First-principles data

CoSi (cobalt monosilicide) (P213, #198), (201) surface, outer planes as cut: Si/Si/Si/Co at depths of 0.0/0.4/0.6/0.8 Å | rev-vdW-DF2 (remark: not checked against measurements) | E_surf (at mid-range chemical potentials) 2.2 J/m² | E_surf (Si-poor limit) 2.4 J/m² | E_surf (Si-rich limit) 2.0 J/m²